Task: estimate the PBEsol result for monoclinic BaCa2Ge4SrZn4 (space group C2/m, No. 12).
Answer: DOS near E_F (about ±0.4 eV) 0.252 states/eV per atom

Q: What does r²SCAN give for Co9AgCu2 (space group P-1) (P-1 order with 50% unlike pairs)?
A: The DOS near E_F (about ±0.4 eV) is 0.800 states/eV per atom, the spin polarization near the Fermi level is -68.21 % and the maximum local spin moment is 1.982 μB.

Task: estimate the PBEsol result for monoclinic CCr4P3 (space group C2, No. 5) (P = 12 GPa).
Answer: DOS near E_F (about ±0.4 eV) 0.620 states/eV per atom

Task: estimate the vdW-DF result for tetragonal LaNi2O4 (space group I41/a, No. 88).
Answer: DOS near E_F (about ±0.4 eV) 0.613 states/eV per atom, spin polarization near the Fermi level -52.00 % and maximum local spin moment 0.417 μB

Task: estimate the r²SCAN result for monoclinic Cd3SeTe5Zn3 (space group P2/m, No. 10).
Answer: DOS near E_F (about ±0.4 eV) 0.288 states/eV per atom

Q: What does PBEsol give for hexagonal C2Cr3Ga (space group P63/mmc, No. 194) (-0.5% axial strain in the [11-20] direction)?
A: The DOS near E_F (about ±0.4 eV) is 0.986 states/eV per atom, the spin polarization near the Fermi level is 7.92 %, the maximum local spin moment is 0.649 μB, the elastic strain energy is 0.227 meV atom⁻¹ and the uniaxial stress (+ tensile, − compressive) is -1.419 GPa.

Task: estimate the LDA (VWN) result for hexagonal Ge4NdRh6 (space group P-6m2, No. 187).
Answer: DOS near E_F (about ±0.4 eV) 1.970 states/eV per atom

Task: estimate the r²SCAN-L result for tetragonal CoFe2Mn4Ni3Pd2 (space group I4mm, No. 107).
Answer: DOS near E_F (about ±0.4 eV) 0.578 states/eV per atom, spin polarization near the Fermi level -43.60 % and maximum local spin moment 3.766 μB

Q: What does r²SCAN+rVV10 give for Ti2NbCo8Al (space group Fmmm) (+1% biaxial strain in the (001) plane)?
A: The DOS near E_F (about ±0.4 eV) is 0.890 states/eV per atom.

Q: What does r²SCAN give for VO2 (space group Cmcm) (remark: doubtful: the run may have ended in a false, metastable or unconverged electronic or spin state)?
A: The DOS near E_F (about ±0.4 eV) is 0.385 states/eV per atom.

Q: What does PBEsol give for DyPo (space group R-3m) (+2.4% biaxial strain in the (11-20) plane)?
A: The DOS near E_F (about ±0.4 eV) is 2.542 states/eV per atom, the maximum local spin moment is 4.428 μB, the elastic strain energy is 8.892 meV atom⁻¹ and the mean in-plane stress σ_∥ (positive = tensile) is 1.807 GPa.

Q: What does r²SCAN-L give for tetragonal MnMo3V4 (space group P4/mmm, No. 123) (P4/mmm ordered phase, 33% dissimilar pairs)?
A: The DOS near E_F (about ±0.4 eV) is 0.722 states/eV per atom.

Q: What does SCAN give for SnPt3Te8 (space group P2/m)?
A: The DOS near E_F (about ±0.4 eV) is 0.319 states/eV per atom.

Q: What does PBEsol give for orthorhombic Co3IrNi (space group Imm2, No. 44)?
A: The DOS near E_F (about ±0.4 eV) is 1.306 states/eV per atom and the maximum local spin moment is 1.663 μB.

Q: What does r²SCAN give for rhombohedral Al7Pd2Y3 (space group R-3m, No. 166) (-1% axial strain in the [0001] direction)?
A: The DOS near E_F (about ±0.4 eV) is 0.451 states/eV per atom, the elastic strain energy is 1.129 meV atom⁻¹ and the uniaxial stress (+ tensile, − compressive) is -1.796 GPa.

Task: estimate the r²SCAN+rVV10 result for trigonal Ge4Rh (space group P3121, No. 152) (remark: doubtful: the average over energy may be far from the value at the Fermi level itself, and can even change the other way).
Answer: DOS near E_F (about ±0.4 eV) 0.232 states/eV per atom